Simulation summary

Compound, Symmetry, System, Theory, Calculated band gap [eV]
B2 Ba1 F2 O3, "P31m, trigonal", on the lattice of PbB2O3F2, DFT-HSE06, 9.70